Simulation summary

PbSnSTe(010) surface in P2₁/m, monoclinic (10.8 Å thick layer) was studied in r2SCAN meta-GGA, where its E_vac − E_CBM equals 3.82 eV.

A sheet of Sn3S4Se2 was studied in SCAN, where its E_vac − E_CBM equals 5.21 eV.

Within DFT (PBEsol), Ge_P in a sheet of CaPS₃ (sublattice concentration 1/6) (remark: doubtful: the cell's symmetry or starting geometry may have kept it from a lower structure) is found to have an E_vac − E_CBM of 6.49 eV.

Within N12, the (110) surface of Pb4GeTe5 in I4 (21.3 Å film) is found to have an E_vac − E_CBM of 3.19 eV.

Within DFT-LDA, the (10-10) surface of CuPtF6 in R-3 (5.8 Å film) is found to have an E_vac − E_CBM of 8.73 eV.

Within r2SCAN meta-GGA, rubidium pentafluoroantimonate(001) surface in Cmcm, orthorhombic (10.2 Å thick layer) is found to have an E_vac − E_CBM of 1.48 eV.

SrAu₂SnS₄(100) surface in I222, orthorhombic (6.5 Å thick layer) was studied in r2SCAN meta-GGA, where its E_vac − E_CBM equals 3.53 eV.

RbK₂SnSb₃(010) surface in Cm, monoclinic (8.6 Å thick layer) was studied in DFT-LDA, where its E_vac − E_CBM equals 3.13 eV.